According to r2SCAN+rVV10, NH4CuWSe4 in #1 has a W 5d orbital occupancy per atom of 4.4, a band center ε_5d − E_VBM of occupied W states of -3.22 eV, a Se 4p orbital occupancy per atom of 4.5 and a band center ε_4p − E_VBM of occupied Se states of -2.71 eV.
According to r2SCAN+rVV10, RbAl(NH2)4 in P4/n has a H 1s orbital occupancy per atom of 0.4 and a band center ε_1s − E_VBM of occupied H states of -6.01 eV.
According to r²SCAN, Ho2HfS5 in #62 has a Ho 5d orbital occupancy per atom of 1.8, a Hf 5d orbital occupancy per atom of 2.6, a S 3p orbital occupancy per atom of 4.7 and a band center ε_3p − E_VBM of occupied S states of -2.61 eV.
According to r2SCAN+rVV10, Zn(IO3)(OH) in Cc has an O 2p orbital occupancy per atom of 5.0 and a band center ε_2p − E_VBM of occupied O states of -2.65 eV.
According to r2SCAN+rVV10, Ba3Si2N2 in #11 has a Ba 5p orbital occupancy per atom of 6.0, an occupied Ba 5p band centre relative to EF of -13.43 eV, a Si 3p orbital occupancy per atom of 2.7, an occupied Si 3p band centre relative to EF of -2.46 eV, a N 2p orbital occupancy per atom of 4.5 and an occupied N 2p band centre relative to EF of -2.88 eV.
At the r²SCAN level, BaY4In5 in P4/mmm shows an In 5p orbital occupancy per atom of 2.3 and an occupied In 5p band centre relative to EF of -2.00 eV.
According to r2SCAN+rVV10, CuZr4Te8 in #216 has a Cu 3d orbital occupancy per atom of 9.8, an occupied Cu 3d band centre relative to EF of -2.72 eV, a Zr 4d orbital occupancy per atom of 2.9, an occupied Zr 4d band centre relative to EF of -3.05 eV, a Te 5s orbital occupancy per atom of 1.8 and an occupied Te 5s band centre relative to EF of -11.51 eV.
According to r2SCAN+U, Mo(S2O5)(SO4) in #9 has a Mo 4d orbital occupancy per atom of 3.7, a band center ε_4d − E_VBM of occupied Mo states of -3.71 eV, a S 3p orbital occupancy per atom of 1.8, a band center ε_3p − E_VBM of occupied S states of -5.85 eV, an O 2p orbital occupancy per atom of 4.7 and a band center ε_2p − E_VBM of occupied O states of -3.74 eV.
At the r²SCAN level, SrCaAgGa in #216 shows an Ag 4d orbital occupancy per atom of 9.9, an occupied Ag 4d band centre relative to EF of -4.67 eV, a Ga 4s orbital occupancy per atom of 1.7, an occupied Ga 4s band centre relative to EF of -5.70 eV, a Ga 4p orbital occupancy per atom of 3.2 and an occupied Ga 4p band centre relative to EF of -1.00 eV.
At the r2SCAN+rVV10 level, C8H6AgF6N4P in #43 shows a N 2p orbital occupancy per atom of 3.5, a band center ε_2p − E_VBM of occupied N states of -4.70 eV, a H 1s orbital occupancy per atom of 0.7, a band center ε_1s − E_VBM of occupied H states of -6.52 eV, a F 2p orbital occupancy per atom of 5.6 and a band center ε_2p − E_VBM of occupied F states of -5.15 eV.
According to r²SCAN, Rh6CuZn5 in #71 has a Rh 4d orbital occupancy per atom of 8.7, an occupied Rh 4d band centre relative to EF of -1.97 eV, a Cu 3d orbital occupancy per atom of 9.6, an occupied Cu 3d band centre relative to EF of -2.60 eV, a Zn 3d orbital occupancy per atom of 10 and an occupied Zn 3d band centre relative to EF of -6.70 eV.
According to r2SCAN+rVV10, AuNb4Te8 in #166 has an Au 5d orbital occupancy per atom of 9.8, an occupied Au 5d band centre relative to EF of -3.99 eV, a Nb 4d orbital occupancy per atom of 4.3, an occupied Nb 4d band centre relative to EF of -2.52 eV, a Te 5s orbital occupancy per atom of 1.8 and an occupied Te 5s band centre relative to EF of -11.59 eV.
According to r²SCAN, Ag3Au in #47 has an Ag 4d orbital occupancy per atom of 9.9, an occupied Ag 4d band centre relative to EF of -4.74 eV, an Au 5d orbital occupancy per atom of 9.8 and an occupied Au 5d band centre relative to EF of -4.35 eV.
According to r2SCAN+U, TlPu(AsO4)2 in #12 has an O 2p orbital occupancy per atom of 4.8 and a band center ε_2p − E_VBM of occupied O states of -2.52 eV.
According to r²SCAN, Pr2PtO4 in #64 has a Pr 5d orbital occupancy per atom of 1.3, a band center ε_5d − E_VBM of occupied Pr states of -2.98 eV, a Pt 5d orbital occupancy per atom of 8.3, a band center ε_5d − E_VBM of occupied Pt states of -2.52 eV, an O 2p orbital occupancy per atom of 4.9 and a band center ε_2p − E_VBM of occupied O states of -2.86 eV.
According to r²SCAN, Mn3Pd12In in #123 has an In 5p orbital occupancy per atom of 1.9 and an occupied In 5p band centre relative to EF of -3.70 eV.
According to r²SCAN, La5Ni2Zn in #140 has a La 5d orbital occupancy per atom of 2.4, an occupied La 5d band centre relative to EF of -1.47 eV, a La 4f orbital occupancy per atom of 0.2, an occupied La 4f band centre relative to EF of -1.19 eV, a Ni 3d orbital occupancy per atom of 8.8 and an occupied Ni 3d band centre relative to EF of -1.96 eV.
According to r²SCAN, MgIn2Sn2 in #127 has an In 5s orbital occupancy per atom of 1.5, an occupied In 5s band centre relative to EF of -4.52 eV, an In 5p orbital occupancy per atom of 1.8, an occupied In 5p band centre relative to EF of -3.55 eV, a Sn 5s orbital occupancy per atom of 1.5 and an occupied Sn 5s band centre relative to EF of -7.03 eV.
According to r2SCAN+U, CrWO4 in Cmmm has a Cr 3d orbital occupancy per atom of 4.0, a band center ε_3d − E_VBM of occupied Cr states of -3.02 eV, a W 5d orbital occupancy per atom of 3.2, a band center ε_5d − E_VBM of occupied W states of -4.89 eV, an O 2p orbital occupancy per atom of 4.9 and a band center ε_2p − E_VBM of occupied O states of -4.44 eV.
At the r2SCAN+U level, wolframite-type MnReO4 shows a Mn 3d orbital occupancy per atom of 5.1, a band center ε_3d − E_VBM of occupied Mn states of -3.56 eV, a Re 5d orbital occupancy per atom of 4.1, a band center ε_5d − E_VBM of occupied Re states of -5.94 eV, an O 2p orbital occupancy per atom of 4.9 and a band center ε_2p − E_VBM of occupied O states of -5.23 eV.
At the r²SCAN level, V2CrPd8 in #12 shows a V 3d orbital occupancy per atom of 3.7, an occupied V 3d band centre relative to EF of -2.03 eV, a Cr 3d orbital occupancy per atom of 4.8, an occupied Cr 3d band centre relative to EF of -1.63 eV, a Pd 4d orbital occupancy per atom of 9.3 and an occupied Pd 4d band centre relative to EF of -3.10 eV.
According to r²SCAN, Mg4MnNb3N8 in R-3m has a Mn 3d orbital occupancy per atom of 5.2, an occupied Mn 3d band centre relative to EF of -3.57 eV, a Nb 4d orbital occupancy per atom of 3.1, an occupied Nb 4d band centre relative to EF of -4.95 eV, a N 2p orbital occupancy per atom of 4.5 and an occupied N 2p band centre relative to EF of -4.44 eV.
At the r²SCAN level, IrSiTe in #14 shows an Ir 5d orbital occupancy per atom of 8.1, a band center ε_5d − E_VBM of occupied Ir states of -3.10 eV, a Si 3p orbital occupancy per atom of 2.6, a band center ε_3p − E_VBM of occupied Si states of -3.47 eV, a Te 5s orbital occupancy per atom of 1.8 and a band center ε_5s − E_VBM of occupied Te states of -11.75 eV.
At the r²SCAN level, Sr3Ga2SbO9 in P-3m1 shows a Sb 5p orbital occupancy per atom of 1.1, an occupied Sb 5p band centre relative to EF of -4.78 eV, an O 2p orbital occupancy per atom of 5.1 and an occupied O 2p band centre relative to EF of -2.03 eV.
At the r²SCAN level, La2AuGa7 in #115 shows a La 5d orbital occupancy per atom of 2.1, an occupied La 5d band centre relative to EF of -2.78 eV, a La 4f orbital occupancy per atom of 0.2, an occupied La 4f band centre relative to EF of -1.68 eV, an Au 5d orbital occupancy per atom of 9.5 and an occupied Au 5d band centre relative to EF of -5.33 eV.
At the r²SCAN level, KEuFeH6 in #216 shows a Fe 3d orbital occupancy per atom of 6.8, a band center ε_3d − E_VBM of occupied Fe states of -2.20 eV, a H 1s orbital occupancy per atom of 1.2 and a band center ε_1s − E_VBM of occupied H states of -3.96 eV.
At the r²SCAN level, La2SnSi2 in #127 shows a La 5d orbital occupancy per atom of 2.2, an occupied La 5d band centre relative to EF of -2.40 eV, a La 4f orbital occupancy per atom of 0.2, an occupied La 4f band centre relative to EF of -1.62 eV, a Sn 5s orbital occupancy per atom of 1.5 and an occupied Sn 5s band centre relative to EF of -7.01 eV.
According to r²SCAN, Ba8PdP2 in C2/m has a Ba 5p orbital occupancy per atom of 6.0, an occupied Ba 5p band centre relative to EF of -14.43 eV, a Pd 4d orbital occupancy per atom of 9.7, an occupied Pd 4d band centre relative to EF of -2.73 eV, a P 3p orbital occupancy per atom of 5.0 and an occupied P 3p band centre relative to EF of -1.80 eV.
At the r²SCAN level, Y3Cu4Si4 in #71 shows an Y 4d orbital occupancy per atom of 2.2, an occupied Y 4d band centre relative to EF of -2.47 eV, a Cu 3d orbital occupancy per atom of 9.7, an occupied Cu 3d band centre relative to EF of -3.65 eV, a Si 3p orbital occupancy per atom of 3.3 and an occupied Si 3p band centre relative to EF of -2.99 eV.
At the r²SCAN level, CrNi14Cu in #123 shows a Cr 3d orbital occupancy per atom of 5.1, an occupied Cr 3d band centre relative to EF of -2.69 eV, a Ni 3d orbital occupancy per atom of 8.8, an occupied Ni 3d band centre relative to EF of -2.25 eV, a Cu 3d orbital occupancy per atom of 9.7 and an occupied Cu 3d band centre relative to EF of -2.93 eV.
At the r2SCAN+U level, SrCoAs2O7 in #14 shows an O 2p orbital occupancy per atom of 5.0 and a band center ε_2p − E_VBM of occupied O states of -3.03 eV.
According to r²SCAN, MnPt9Ga2 in #123 has a Mn 3d orbital occupancy per atom of 5.5, an occupied Mn 3d band centre relative to EF of -2.85 eV, a Pt 5d orbital occupancy per atom of 8.9, an occupied Pt 5d band centre relative to EF of -3.47 eV, a Ga 4s orbital occupancy per atom of 1.3 and an occupied Ga 4s band centre relative to EF of -6.95 eV.